{"formula": "Si: silicon with 3 Cu added and 1 Si removed, in charge state +1, structure 04a200", "xc": "PBEsol", "energy from the start [eV]": -0.55}
{"formula": "MgO: MgO with 2 B and 1 N added, and 1 Mg and 1 O removed, in charge state +1, structure a2d6cc", "xc": "PBEsol", "energy from the start [eV]": -5.48}
{"formula": "BN: monolayer hexagonal BN with 3 C and 1 O added, and 3 B removed, structure 1e024d", "xc": "PBEsol", "energy from the start [eV]": -2.83}
{"formula": "HfO2: monoclinic HfO2 with 2 F and 1 Ti added, and 1 Hf and 1 O removed, structure 6350b9", "xc": "PBEsol", "energy from the start [eV]": -0.93}
{"formula": "Al2O3: the α-Al2O3(0001) surface with 2 Cl and 2 H added, and 1 O removed, structure 364ae3", "xc": "r2SCAN", "energy from the start [eV]": -0.99}
{"formula": "MoS2: monolayer MoS2 with 1 Mo, 1 N and 2 O added, and 2 S removed, structure bb8887", "xc": "r2SCAN", "energy from the start [eV]": 0.05}
{"formula": "SiC: 4H-SiC with 1 C, 2 N and 1 P added, and 3 Si removed, structure 068dc5", "xc": "r2SCAN", "energy from the start [eV]": -14.19}
{"formula": "GaN: GaN with 1 F, 1 O and 2 H added, and 1 Ga and 1 N removed, in charge state −1, structure c59cad", "xc": "PBEsol", "energy from the start [eV]": -6.72}